Computed values

| crystal | symmetry | case | functional | result | lab value |
|---|---|---|---|---|---|
| MgMn3O4 | P-43m | - | r2SCAN+U | density 4.08 g/cm³; energy above competing phases 44 meV/atom | - |
| Ti1 W7 | Im-3m | - | r2SCAN | density 17.51 g/cm³; energy above competing phases 7 meV/atom; cohesive energy 7.62 eV/atom; states at Fermi level 0.31 per eV per atom | - |
| Ni2Sb2Se5 | C2/m | - | r2SCAN+rVV10 | density 6.28 g/cm³; energy above competing phases 54 meV/atom; cohesive energy 3.49 eV/atom | - |
| F8 I1 Y1 | P-1 | - | r2SCAN+rVV10 | density 4.29 g/cm³; energy above competing phases 35 meV/atom; cohesive energy 4.11 eV/atom | - |
| Ba1 O6 Os2 | P4/mmm | - | r2SCAN | density 8.60 g/cm³; cohesive energy 5.49 eV/atom | - |
| zinc-blende SiC | - | - | r2SCAN | density 3.22 g/cm³; energy above competing phases -299 meV/atom; cohesive energy 6.44 eV/atom | density = 3.22 g/cm³ (β, X-ray density), cohesive energy = 6.34 eV per atom (β (cubic)) |
| Al3 F20 Li5 Mg1 Ti1 | Cmm2 | - | r2SCAN | density 3.15 g/cm³; energy above competing phases 20 meV/atom; cohesive energy 5.02 eV/atom | - |
| Mg1 O2 V1 | Fd-3m | - | r2SCAN | density 4.65 g/cm³; energy above competing phases 25 meV/atom; cohesive energy 5.61 eV/atom | - |
| Ca3 Ge1 S2 | Cmcm | - | r2SCAN | density 3.00 g/cm³; energy above competing phases 41 meV/atom; cohesive energy 4.52 eV/atom; states at Fermi level 0.24 per eV per atom | - |
| Hf3 Tc4 W2 Zn1 | R3m | - | r2SCAN | density 13.36 g/cm³; energy above competing phases 157 meV/atom; cohesive energy 6.38 eV/atom; states at Fermi level 0.75 per eV per atom | - |
| Ga1 N5 Si3 | Pm | - | r2SCAN | density 3.90 g/cm³; energy above competing phases 70 meV/atom; cohesive energy 5.60 eV/atom | - |
| In1 La2 Zn1 | Fm-3m | - | r2SCAN | density 6.48 g/cm³; energy above competing phases 31 meV/atom; cohesive energy 3.41 eV/atom; states at Fermi level 0.96 per eV per atom | - |
| TiWS4 | P3m1 | no spin | r2SCAN+rVV10 | density 5.31 g/cm³; cohesive energy 5.44 eV/atom; states at Fermi level 0.157 per eV per atom | - |
| Ge5 Te3 | R-3m | - | r2SCAN+rVV10 | density 6.50 g/cm³; energy above competing phases 158 meV/atom; cohesive energy 3.37 eV/atom; states at Fermi level 0.50 per eV per atom | - |
| O5 W1 Zn3 | P1 | - | r2SCAN | density 7.14 g/cm³; energy above competing phases 69 meV/atom; cohesive energy 4.69 eV/atom | - |
| Al2 Ru1 Si1 | P4_2/mnm | - | r2SCAN | density 4.54 g/cm³; energy above competing phases 219 meV/atom; cohesive energy 4.89 eV/atom; states at Fermi level 0.49 per eV per atom | - |
| I2 La2 S1 | R-3m | - | rev-vdW-DF2 | density 5.56 g/cm³; energy above competing phases -41 meV/atom; states at Fermi level 0.31 per eV per atom | - |
| Ni2 O4 Sr1 | P2_1/m | - | r2SCAN+U | density 5.44 g/cm³; energy above competing phases 33 meV/atom | - |
| O5 Pb2 Ti1 | Pc | - | r2SCAN+rVV10 | density 8.78 g/cm³; energy above competing phases 40 meV/atom; cohesive energy 5.14 eV/atom; states at Fermi level 0.07 per eV per atom | - |
| As3 Mo4 | C2/m | - | r2SCAN | density 9.09 g/cm³; energy above competing phases 144 meV/atom; cohesive energy 4.61 eV/atom; states at Fermi level 0.45 per eV per atom | - |
| Mg2 O5 Ta2 | P-1 | - | r2SCAN | density 8.06 g/cm³; energy above competing phases 110 meV/atom | - |
| NiTe2 | Pa-3 | - | r2SCAN+rVV10 | density 8.11 g/cm³; cohesive energy 3.49 eV/atom; states at Fermi level 0.395 per eV per atom | NiTe2 (melonite, P-3m1): density = 7.35 g/cm³ (average value) |
| O6 Sn1 Sr2 W1 | P6_3/mcm | - | r2SCAN | density 4.89 g/cm³; energy above competing phases 307 meV/atom; cohesive energy 5.56 eV/atom | - |
| F1 O2 V1 | Cc | - | r2SCAN | density 3.49 g/cm³; energy above competing phases 54 meV/atom; cohesive energy 5.40 eV/atom | - |